Formula  Symmetry  Functional  Remark  Longitudinal speed of sound in a polycrystal [km/s]  Transverse speed of sound in a polycrystal [km/s]  Elastic Debye temperature [K]
intermetallic FePt₃  R3̄m  r²SCAN  -  4.353  2.068  282.9
TlYbBr₃ (thallium ytterbium bromide)  Pm3̄m  r²SCAN  doubtful: two programs disagree under PBEsol  2.743  1.473  150.3
tetragonal Pt₂Si  -  MACE-MPA-0 (machine-learned potential)  doubtful  4.157  1.807  243.1
MnIn  P4/mmm  r²SCAN  -  3.635  2.151  268.4